First-principles data

Si(001)-2×1 with all other surface sites capped by H, band of the symmetric Ge-H stretch of GeH3 bonded to Ge (one mode per cell) at the reacting site after the step GeH4(g) → GeH3* + H* (at the two atoms of one dimer (bare Ge and bare Ge)), slab model with a cell area of 2.4 nm² / r²SCAN+rVV10 (remark: not checked against measurements; this method's intensities are noisy on Si and Ge, and weak ones by twofold or more; the product may have lower forms) / IR band intensity per simulation cell (electric field along the surface normal): 28 km/mol
(0001)-oriented β-Si₃N₄ with 6.0 NH₂ and 6.0 NH surface species per nm², band of the scissor of NH2 bonded to Si (one mode per cell) at the reacting site after the step N-HfCl3* + NH3 → N-HfCl2(NH2)* + HCl (earlier: HfCl4 binds at N-H and loses Cl as HCl), slab model with a cell area of 1.5 nm² / PBEsol (remark: not checked against measurements; the product may have lower forms) / IR band intensity per simulation cell (electric field along the surface normal): 20 km/mol
Ge(100)-(2×1), with one H on each dimer atom, band of the bend of GeH bonded to three Ge (2 modes per cell) at the reacting site before the step Ge-H* + SiMe3(NMe2) → Ge-NMe2* + SiHMe3, 1.3 nm² cell / PBEsol (remark: not checked against measurements; rough, from few k-points) / IR intensity per cell summed over both in-plane directions: 1100 km/mol
hydroxylated monoclinic HfO2(-111), with 2.3 terminal OH and 2.3 bridging OH per nm², band of the C-O stretch of CO bonded to Mo (the lower in wavenumber of 2 such; 2 modes per cell) at the reacting site after the step Mo(CO)6 → Mo(CO)5* + CO, 1.3 nm² cell / rev-vdW-DF2 (remark: not checked against measurements; the product may have lower forms) / IR band intensity per simulation cell (electric field along the surface normal): 260 km/mol
α-cristobalite SiO2(101) with 4.9 single silanols per nm², band of the twist of SiH2 bonded to two O (one mode per cell) at the reacting site after the step O-SiH3* + H2O → O-SiH2(OH)* + H2 (earlier: SiH3(NiPr2) binds at O-H and loses NiPr2 as HNiPr2), 1.6 nm² cell / PBEsol (remark: not checked against measurements; the product may have lower forms) / IR band intensity per simulation cell (electric field along the surface normal): 13 km/mol
bare (0001) surface of α-Al₂O₃, band of the Al-N stretch of N bonded to Al and two C (mixed with the motion of the slab's own bonds; one mode per cell) at the reacting site after the step SiMe3(NMe2) → SiMe3* + NMe2*, slab model with a cell area of 1.4 nm² / PBEsol (remark: not checked against measurements; the product may have lower forms; rough, from few k-points) / IR intensity per cell summed over both in-plane directions: 45 km/mol